DFT (PBEsol) gives the band of the antisymmetric C-H stretch of CH3 bonded to Si (6 modes per cell) at the reacting site after the step O-H* + SiMe3(NMe2) → O-SiMe3* + HNMe2 on (0001) surface of α-quartz SiO$_2$ bearing 9.7 geminal silanols per nm² (simulation cell of 1.4 nm²) (remark: such values missed their lab check in r2SCAN+rVV10; the product may have lower forms) an ω$_{harm}$ (intensity-weighted mean) of 3039 1/cm. rev-vdW-DF2//r²SCAN+rVV10 gives the reaction Ge2H6(g) + H* → GeH3* + GeH4(g) (exchange with a surface group; the molecule's Ge atom gives one of its own H atoms to the leaving group, and takes the surface's) at a surface Sn atom next to Ge on H-covered Ge(001)-2×1 (2.56 nm² cell) (remark: not checked against measurements; a lower path may exist) an activation barrier relative to the adsorbed state of 1.42 eV, a transition state energy with respect to the isolated reactants of 1.11 eV and an overall activation energy, largest rise from any state to a later one, with desorption included of 1.42 eV. PBE0-D3(BJ)//ωB97X-D3(BJ) predicts that the gas-phase protolysis Ru(CH3)Cp(CO)2 + CH3OH → Ru(CH3O)(CH3)(CO)2 + CpH (remark: the same calculation in ωB97M-V missed its lab check on transition metals' reaction enthalpies) has a H(products) − H(reactants) at 298 K of 168.4 kJ/mol. HISS predicts that an interstitial H defect in the near-interface region of an amorphous SiO$_2$/monolayer MoS$_2$ stack (0.4 Å into the monolayer MoS2 from interface 1, bonded to 1 O at charge +1, bonded to 1 S at charge -1, Fermi level at the VBM of monolayer MoS2, against H2 molecules) (remark: one site in one model; not checked against measurements) has a formation energy (q = 0) of 1.46 eV and a formation energy (q = -1) of 3.34 eV. LAK on r²SCAN geometries gives an In atom (bonded to 5 O; to 4 O without the defect; 2.66 Å from the defect) at interstitial H (charge +1; as a hydroxyl; nearest metals Zn at 2.4 Å, In at 2.7 Å, In at 2.7 Å, In at 2.8 Å and Zn at 2.9 Å) in amorphous phase of In-Ga-Zn-O with 2:1:2 cation stoichiometry (remark: such values missed their lab check, which had only other elements; a learned potential made the glass) a ¹¹⁵In NQCC (C_Q) of 85 MHz. harmonic transition-state theory on r²SCAN+rVV10//rev-vdW-DF2 predicts that the reaction Ru(acac)3* → Ru(acac)2* + acac* on Al-terminated RuAl(100) precovered with 1.9 CH3CH(CH2)CH3 per nm² (1.61 nm² cell, acac: acetylacetonate) (remark: the same calculation in rev-vdW-DF2 missed its lab check on clean surfaces' barriers; a lower path may have been missed; any barrier to entering the layer is left out; no saddle, and the path may rise further; may be too fast, as any rise to the separated fragments isn't counted) has a log10 of the reactive sticking coefficient at 300 °C, neglecting site blocking by the layer of 0.0. r²SCAN+rVV10 on rev-vdW-DF2 geometries predicts that an ordered monolayer of the thiol C6H6S (R-SH → RS* + ½ H2, R = phenyl) on bare CoSi2(111), ending in a Si-Co-Si trilayer (surface density 3.28 molecules per nm², 2 in each cell) (remark: not checked against measurements) has a SAM formation energy per molecule vs the unfunctionalized surface and gas-phase precursor (negative if exothermic) of -1.75 eV and a surface work function prior to functionalisation of 5.34 eV. HSE06 on r²SCAN geometries predicts that a Ga atom (bonded to 4 O at 1.79 to 1.90 Å) in amorphous In-Ga oxide (In:Ga = 1:2) (defect-free, quenched sample 6) (remark: such values missed their lab check; a learned potential made the glass; the sign means little, as η is near 1) has a C_Q(⁷¹Ga) of -29.1 MHz. RPBE on r²SCAN geometries gives a $\mathrm{Co_{Si}}$ center in ZrSi$_2$ (Cmcm) (lowest of the nonequivalent sites, elemental-reference or zero-vacancy-energy bounds for the rich limits, equilibrium with other compounds disregarded) (remark: not checked against measurements) a heat of solution of bulk cobalt at the Zr-rich limit of -0.25 eV and a heat of solution of bulk cobalt at the Si-rich limit of 0.58 eV. ωB97M-V/C-PCM//B3LYP-D4 predicts that HF attack on a SiF$_3$-OSi(OH)$_3$ cluster representing SiO$_2$ with Si–O bond rupture in aqueous medium (1 explicit waters beyond the reactants, c(etchant) = 1 mol/L, associative) (remark: this method missed its lab check; rough, as its top isn't a saddle) has a Gibbs free energy barrier at 25 °C (largest rise from the reactants or any preceding minimum) of 42.4 kJ/mol and a per-bond log10 TST rate (rate in s⁻¹) for 1 M etchant at T = 25 °C of 5.4. DFT (PBEsol) gives antipolar o-Hf$_{0.5}$Zr$_{0.5}$O$_2$ (Pbca) with 6.25% Er cation substitution compensated by 1.56% vacancies on the O sublattice (Hf$_{15}$Zr$_{15}$Er$_2$O$_{63}$ SQS supercell, one configuration, matched to the polar phase's (001) plane at -2% biaxial strain, own lowest-energy orientation) (remark: not checked against measurements; 4f levels left out) a calculated electronic band gap (counting any defect levels) of 3.54 eV. LC-ωPBE-D3(BJ)/SMD//B3LYP-D4 gives the aqueous cleavage of the Sn-O bond of Sn(OH)2F-OSn(OH)3 (a cluster model of SnO2) by HCl (3 further explicit waters, etchant at 1 mol/L, its parts already together, a path on which the metal first binds the new group) (remark: this method missed its lab check; the metal has fewer neighbors than in many solids, so may react far more easily than its film; the metal may hold too few waters; ωB97M-V's barriers on metals are below measured ones; forms with a further bridge, which can be much lower, were left out) a Gibbs free energy barrier at 25 °C (largest rise from the reactants or any preceding minimum) of 50.3 kJ/mol and a per-bond log10 TST rate (rate in s⁻¹) for 1 M preassociated etchant at T = 25 °C of 4.0.